First-principles data

Within r2SCAN+U, MnPb2F6 in Imm2, no. 44 is found to have a ΔH_f of -2.7 eV/atom.
YFe3Co2 in P6/mmm was studied in r²SCAN, where its ΔH_f equals -0.1 eV/atom.
USi in Pnma, no. 62 was studied in r²SCAN, where its max. atomic moment equals 1.00 μ_B, its spontaneous magnetization equals 0.00 T, its modulus of the electron spin polarization P(E_F) equals 0.0 % and its FM stabilisation energy against the most favourable competing order equals -29 meV per magnetic atom.
Within r²SCAN, CrKO2 in R-3m, no. 166 is found to have a modulus of elasticity in shear of 80 GPa and an E-modulus of 199 GPa.
Zn3Co12Fe2La2 in R32, no. 155 was studied in r²SCAN, where its max. atomic moment equals 2.99 μ_B, its spontaneous magnetization equals 1.08 T, its modulus of the electron spin polarization P(E_F) equals 64 % and its FM stabilisation energy against the most favourable competing order equals 80 meV per magnetic atom.
Within r2SCAN+rVV10, HgAu2S2 in C2/m is found to have a calculated bandgap energy of 1.5 eV.
Sn2Cs3Br7 in I4/mmm, no. 139 was studied in HSE, where its calculated bandgap energy equals 1.3 eV.
Cs2TeS2 in Cmc21, no. 36 was studied in GGA-PBE, where its V/N equals 38 Å³ per atom.
CsCeCuTe3 in Cmcm was studied in GGA-PBE, where its V/N equals 37 Å³ per atom.
Fe2AlB2 in P4/mbm was studied in r²SCAN, where its ΔH_f equals -0.3 eV/atom.
Bi5PbIn4 in P3m1, no. 156 was studied in r²SCAN, where its mass per unit volume equals 7.28 g/cm^3, its energy relative to the most stable decomposition products equals 32 meV/atom, its E_coh equals 2.42 eV/atom and its N(E_F) equals 0.18 per eV per atom.
Within r²SCAN, CoHfGeTe2 in P4/nmm is found to have a V/N of 24 Å³ per atom.
hexagonal ScH3 in P63/mmc, no. 194 was studied in r²SCAN, where its V/N equals 7 Å³ per atom.
ZnNi3CoO8P in Cm, no. 8 was studied in r²SCAN, where its max. atomic moment equals 2.63 μ_B, its spontaneous magnetization equals 0.17 T and its FM stabilisation energy against the most favourable competing order equals -169 meV per magnetic atom.
Experimentally, Li3MnN2 (cubic, CaF2-type superstructure) has a density of 3.07 g/cm³ (X-ray diffraction). Within r²SCAN, Li3MnN2 in Ibam is found to have a mass per unit volume of 3.19 g/cm^3 and an E_coh of 3.52 eV/atom.
Within r²SCAN, EuLiRb2Cl6 in Fm-3m, no. 225 (remark: the magnetic order is undecided) is found to have a net spin moment of 0.6 μB per atom.
Within r²SCAN, KCu2Mg2V3O12 in C2/c is found to have a net spin moment of 0.0 μB per atom.
VTiB in P-62m, no. 189 was studied in r²SCAN, where its modulus of elasticity in shear equals 136 GPa and its E-modulus equals 334 GPa.
NbB3 in C2/m was studied in r²SCAN, where its mass per unit volume equals 6.02 g/cm^3, its E_coh equals 6.77 eV/atom and its N(E_F) equals 0.23 per eV per atom.
FeNb2Se4 in Cm was studied in r²SCAN, where its V/N equals 20 Å³ per atom.
TiZrSrO5 in Pmn21, no. 31 was studied in r²SCAN, where its modulus of elasticity in shear equals 59 GPa and its E-modulus equals 154 GPa.
Within r²SCAN, V2CH in P3m1, no. 156 is found to have a bulk modulus K of 217 GPa.
BeLuKF6 in P21/m, no. 11 was studied in HSE, where its V/N equals 13 Å³ per atom.
NiReF6 in I4/m was studied in r2SCAN+U, where its max. atomic moment equals 1.76 μ_B, its spontaneous magnetization equals 0.00 T and its FM stabilisation energy against the most favourable competing order equals -7 meV per magnetic atom.